First-principles data

Compound & Space group & Theory & ΔE_f [eV atom⁻¹] \\
\hline
PtZnGe₂ & No. 164 & optB88-vdW & -0.18 \\